First-principles data

tetragonal Pt₉Mn₂Cr (space group No. 123)
functional: r2SCAN
electrons per atom (filled shells, Cr 3d): 4.9
band centre from the Fermi level (filled shells, Cr 3d): -2.21 eV
electrons per atom (filled shells, Mn 3d): 5.5
band centre from the Fermi level (filled shells, Mn 3d): -2.92 eV
electrons per atom (filled shells, Pt 5d): 9.0
band centre from the Fermi level (filled shells, Pt 5d): -3.56 eV

orthorhombic SnFe₅U (space group No. 62)
functional: r2SCAN
electrons per atom (filled shells, U 6d): 3.3
band centre from the Fermi level (filled shells, U 6d): -2.76 eV
electrons per atom (filled shells, U 5f): 3.0
band centre from the Fermi level (filled shells, U 5f): -0.65 eV
electrons per atom (filled shells, Fe 3d): 6.7
band centre from the Fermi level (filled shells, Fe 3d): -2.48 eV

tetragonal InRbTe₂ (space group No. 140)
functional: r2SCAN+rVV10
electrons per atom (filled shells, Rb 4p): 6.0
band centre from the valence band top (filled shells, Rb 4p): -10.92 eV
electrons per atom (filled shells, In 5s): 1.1
band centre from the valence band top (filled shells, In 5s): -5.33 eV
electrons per atom (filled shells, In 5p): 1.7
electrons per atom (filled shells, Te 5s): 1.7

monoclinic YLaK₂Te₄ (space group No. 10)
functional: r2SCAN+rVV10
electrons per atom (filled shells, K 3p): 6.0
band centre from the valence band top (filled shells, K 3p): -13.57 eV
electrons per atom (filled shells, La 5d): 1.8
electrons per atom (filled shells, La 4f): 0.2
band centre from the valence band top (filled shells, La 4f): -0.85 eV
electrons per atom (filled shells, Y 4d): 1.8

UPtIn (space group P-62m)
functional: r2SCAN
electrons per atom (filled shells, In 5s): 1.0
band centre from the Fermi level (filled shells, In 5s): -5.97 eV
electrons per atom (filled shells, In 5p): 2.0
band centre from the Fermi level (filled shells, In 5p): -2.84 eV

monoclinic Co(IO₃)₂ (cobalt(II) iodate) (space group No. 4)
functional: r2SCAN
electrons per atom (filled shells, Co 3d): 7.2
band centre from the valence band top (filled shells, Co 3d): -1.99 eV
electrons per atom (filled shells, I 5p): 2.1
band centre from the valence band top (filled shells, I 5p): -6.62 eV
electrons per atom (filled shells, O 2p): 4.8
band centre from the valence band top (filled shells, O 2p): -4.08 eV

orthorhombic Cu₄Zr₂HfSi₄ (space group No. 71)
functional: r2SCAN
electrons per atom (filled shells, Hf 5d): 3.3
band centre from the Fermi level (filled shells, Hf 5d): -2.81 eV
electrons per atom (filled shells, Zr 4d): 3.3
band centre from the Fermi level (filled shells, Zr 4d): -2.98 eV
electrons per atom (filled shells, Cu 3d): 9.7
band centre from the Fermi level (filled shells, Cu 3d): -4.27 eV

orthorhombic Ta₂FeSe₅ (space group No. 63)
functional: r2SCAN+rVV10
electrons per atom (filled shells, Fe 3d): 6.7
band centre from the Fermi level (filled shells, Fe 3d): -2.59 eV
electrons per atom (filled shells, Ta 5d): 3.8
electrons per atom (filled shells, Se 4p): 4.4
band centre from the Fermi level (filled shells, Se 4p): -3.43 eV

monoclinic Cs₃AsO₃S (space group No. 11)
functional: r2SCAN+rVV10
electrons per atom (filled shells, Cs 5p): 5.9
band centre from the valence band top (filled shells, Cs 5p): -7.04 eV
electrons per atom (filled shells, As 4s): 0.6
band centre from the valence band top (filled shells, As 4s): -8.19 eV
electrons per atom (filled shells, As 4p): 1.6
band centre from the valence band top (filled shells, As 4p): -4.69 eV

rhombohedral Pt₃CoSb₈ (space group No. 148)
functional: r2SCAN
electrons per atom (filled shells, Sb 5p): 3.3
band centre from the Fermi level (filled shells, Sb 5p): -3.10 eV

orthorhombic Co₅Si (space group No. 65)
functional: r2SCAN
electrons per atom (filled shells, Co 3d): 7.8
band centre from the Fermi level (filled shells, Co 3d): -3.08 eV
electrons per atom (filled shells, Si 3p): 3.2
band centre from the Fermi level (filled shells, Si 3p): -5.24 eV

hexagonal Mn₃NbB₂ (space group No. 191)
functional: r2SCAN
electrons per atom (filled shells, Nb 4d): 4.1
band centre from the Fermi level (filled shells, Nb 4d): -2.51 eV
electrons per atom (filled shells, Mn 3d): 5.8
band centre from the Fermi level (filled shells, Mn 3d): -2.53 eV
electrons per atom (filled shells, B 2p): 2.7
band centre from the Fermi level (filled shells, B 2p): -3.96 eV

Ca2Al(OH)6Br·2H2O (space group P-1)
functional: r2SCAN+rVV10
electrons per atom (filled shells, Al 3p): 0.7
band centre from the valence band top (filled shells, Al 3p): -3.86 eV
electrons per atom (filled shells, O 2p): 5.1
band centre from the valence band top (filled shells, O 2p): -2.40 eV
electrons per atom (filled shells, H 1s): 0.3
band centre from the valence band top (filled shells, H 1s): -5.71 eV

monoclinic Fe₂Ca₃Si₄O₁₄ (space group No. 15)
functional: r2SCAN+U
electrons per atom (filled shells, Fe 3d): 5.6
band centre from the valence band top (filled shells, Fe 3d): -5.99 eV
electrons per atom (filled shells, Si 3p): 0.9
band centre from the valence band top (filled shells, Si 3p): -5.77 eV
electrons per atom (filled shells, O 2p): 5.2
band centre from the valence band top (filled shells, O 2p): -3.82 eV

hexagonal PuB₂ (plutonium diboride) (space group No. 191)
functional: r2SCAN
electrons per atom (filled shells, Pu 6d): 2.3
band centre from the Fermi level (filled shells, Pu 6d): -3.52 eV
electrons per atom (filled shells, Pu 5f): 5.2
band centre from the Fermi level (filled shells, Pu 5f): -1.18 eV
electrons per atom (filled shells, B 2p): 2.2
band centre from the Fermi level (filled shells, B 2p): -3.29 eV

rhombohedral In₄PdRh₃ (space group No. 166)
functional: r2SCAN
electrons per atom (filled shells, Rh 4d): 8.5
band centre from the Fermi level (filled shells, Rh 4d): -2.41 eV
electrons per atom (filled shells, Pd 4d): 9.4
band centre from the Fermi level (filled shells, Pd 4d): -3.52 eV
electrons per atom (filled shells, In 5s): 0.9
band centre from the Fermi level (filled shells, In 5s): -6.96 eV

orthorhombic CrInMnO₄ (space group No. 74)
functional: r2SCAN+U
electrons per atom (filled shells, Mn 3d): 5.2
band centre from the valence band top (filled shells, Mn 3d): -2.17 eV
electrons per atom (filled shells, In 5s): 0.5
band centre from the valence band top (filled shells, In 5s): -5.49 eV
electrons per atom (filled shells, In 5p): 0.7
band centre from the valence band top (filled shells, In 5p): -4.17 eV

tetragonal Ga₄AuCu₃Ca₂ (space group No. 115)
functional: r2SCAN
electrons per atom (filled shells, Cu 3d): 9.7
band centre from the Fermi level (filled shells, Cu 3d): -3.30 eV
electrons per atom (filled shells, Au 5d): 9.6
band centre from the Fermi level (filled shells, Au 5d): -5.29 eV
electrons per atom (filled shells, Ga 4s): 1.4
band centre from the Fermi level (filled shells, Ga 4s): -6.38 eV

HgSnAs2 (space group I-42d)
functional: r2SCAN+rVV10
electrons per atom (filled shells, Hg 5d): 9.9
band centre from the Fermi level (filled shells, Hg 5d): -7.29 eV
electrons per atom (filled shells, Sn 5s): 1.3
band centre from the Fermi level (filled shells, Sn 5s): -8.32 eV
electrons per atom (filled shells, Sn 5p): 2.2
electrons per atom (filled shells, As 4s): 1.7

LaHBrF (space group R-3m)
functional: r2SCAN+rVV10
electrons per atom (filled shells, La 5d): 1.4
band centre from the valence band top (filled shells, La 5d): -2.13 eV
electrons per atom (filled shells, La 4f): 0.2
band centre from the valence band top (filled shells, La 4f): -1.58 eV
electrons per atom (filled shells, H 1s): 1.1
band centre from the valence band top (filled shells, H 1s): -1.02 eV

tetragonal PdRh₂Zr₃ (space group No. 123)
functional: r2SCAN
electrons per atom (filled shells, Zr 4d): 2.9
band centre from the Fermi level (filled shells, Zr 4d): -2.82 eV
electrons per atom (filled shells, Rh 4d): 8.3
band centre from the Fermi level (filled shells, Rh 4d): -3.25 eV
electrons per atom (filled shells, Pd 4d): 9.2
band centre from the Fermi level (filled shells, Pd 4d): -3.83 eV

monoclinic RbCsGeSe₃ (space group No. 12)
functional: r2SCAN+rVV10
electrons per atom (filled shells, Cs 5p): 6.0
band centre from the valence band top (filled shells, Cs 5p): -7.69 eV
electrons per atom (filled shells, Rb 4p): 6.0
band centre from the valence band top (filled shells, Rb 4p): -10.25 eV
electrons per atom (filled shells, Ge 4s): 1.3
band centre from the valence band top (filled shells, Ge 4s): -9.11 eV

Sr2FeH6 (space group Fm-3m)
functional: r2SCAN
electrons per atom (filled shells, Fe 3d): 7.2
band centre from the valence band top (filled shells, Fe 3d): -0.58 eV
electrons per atom (filled shells, H 1s): 1.4
band centre from the valence band top (filled shells, H 1s): -3.38 eV

tetragonal Pd₁₅Y₄Sb (space group No. 123)
functional: r2SCAN
electrons per atom (filled shells, Sb 5p): 3.0
band centre from the Fermi level (filled shells, Sb 5p): -4.92 eV